First-principles data

GaClBr$_2$ in P1, no. 1, on the lattice of InClBr2 by DD-RSH-CAM+SOC → calculated smallest direct gap 4.770 eV
NbW$_2$C$_2$N in Amm2, no. 38 by HSE → volume 10 Å³/atom
Ca$_2$In$_3$Sn in Cm, no. 8 by GGA-PBEsol → density of states within about 0.2 eV of the Fermi level 0.401 states/eV per atom, Drude plasma energy (mean over directions) 3.816 eV, resistivity times mean free path, ρλ (mean over directions) 22.14 10⁻¹⁶ Ω m²
Be2SnSiAs4 in I-4, +0.8% biaxial strain in the (110) plane by HSE → lattice constant a 5.477 Å, lattice constant c 11.04 Å, density 4.657 g/cm³, mean distance to the nearest neighbour 2.322 Å, shortest distance from Si to its first shell of neighbours 2.384 Å, longest distance from Si to its first shell of neighbours 2.391 Å
CaSiTeO$_6$ in P$\bar{6}$c2, no. 188, +4.5% uniaxial strain along [0001] by HSE06+BSE → binding energy of the lowest direct exciton 1.170 eV, energy of the lowest bright exciton 4.696 eV, refractive index at 589 nm with excitons 1.880
Na$_2$CuTaS$_4$ in I$\bar{4}$2m, no. 121 by evGW0@r²SCAN → calculated band gap 2.2 eV
BaCaCd$_2$Ag$_2$ in P$\bar{3}$m1, no. 164 by r²SCAN → energy of formation -0.3 eV/atom
TiZnAl in Immm, no. 71 by HSE → density of states within about 0.2 eV of the Fermi level 0.255 states/eV per atom
MgV2S4 in C2/m by GGA-PBEsol → density of states within about 0.2 eV of the Fermi level 0.477 states/eV per atom, shear modulus (Hill average) 52.72 GPa, Young's modulus (Hill average) 132.0 GPa, Poisson's ratio (Hill average) 0.252, longitudinal speed of sound in a polycrystal 6.493 km/s, transverse speed of sound in a polycrystal 3.737 km/s
Ga$_2$NP in R3m, no. 160, -1% uniaxial strain along [1-100] by r²SCAN → density of states within about 0.2 eV of the Fermi level 0.059 states/eV per atom, energy relative to the unstrained cell 0.752 meV/atom, uniaxial stress, positive in tension -1.572 GPa
MgLaAgP$_2$ in P3m1, no. 156, on the lattice of MgLaAuP2 by LDA → lowest optical phonon at the zone centre (negative if imaginary) 97.28 cm⁻¹
SnPbSi$_2$O$_8$ in Cmmm, no. 65 by GGA-PBEsol (remark: doubtful: two programs disagree under PBEsol) → mean lattice thermal conductivity at 300 K 11.02 W/(m K), mean lattice thermal conductivity at 300 K with a single isotope of each element 11.16 W/(m K)
K$_2$NiBr$_5$ in I4mm, no. 107 by SevenNet-l3i5 (machine-learned potential) → volume 33 Å³/atom
Nb$_6$RuAu in Pm$\bar{3}$, no. 200 by HSE → volume 17 Å³/atom
rock-salt BaTe in Fm-3m by PET-OMAD-S+D3(BJ) (machine-learned potential) → mean lattice thermal conductivity at 300 K 9.007 W/(m K), mean lattice thermal conductivity at 300 K with a single isotope of each element 9.191 W/(m K)
SiGeBi2Se6 in P31m by PET-OMat-S+D3(BJ) (machine-learned potential) → energy of formation -0.4 eV/atom
Ti$_2$WIn in P4/mmm, no. 123 by PET-OMat-S (machine-learned potential) → shear modulus (Hill average) 68.79 GPa, Young's modulus (Hill average) 175.6 GPa, elastic constant C11 232.9 GPa, elastic constant C12 105.3 GPa, elastic constant C13 88.54 GPa, elastic constant C33 168.8 GPa
Y$_2$IrNiB$_2$N$_2$ in P$\bar{4}$m2, no. 115 by vdW-DF-cx → density of states within about 0.2 eV of the Fermi level 0.312 states/eV per atom
rock-salt CsF by r²SCAN → bulk modulus 26 GPa; vs lab value: bulk modulus = 23.5 GPa (NaCl structure, 298 K, adiabatic)
Ca$_2$CdO$_3$ in Immm, no. 71 by GGA-PBEsol → volume 13 Å³/atom
Mg$_2$SiO$_4$ in P$\bar{3}$m1, no. 164, +2.4% uniaxial strain along [1-100], other dimensions held by GGA-PBEsol → static permittivity 9; vs lab value: unstrained Mg2SiO4 (forsterite, orthorhombic, Pnma): static permittivity = 6.2
Fe$_3$CoNi$_2$Ge$_2$ in Fmmm, no. 69 by PET-OMat-S (machine-learned potential) → energy of formation -0.1 eV/atom
TiVInC in P$\bar{6}$m2, no. 187 by PBEsol+DMFT → largest lasting moment of a d shell in the paramagnet 0.298 μB, largest instantaneous moment of a d shell 1.839 μB, mass enhancement of the quasiparticles 1.267
Ca2ZnSn in P4/mmm by PET-OMat-S (machine-learned potential) → energy of formation -0.5 eV/atom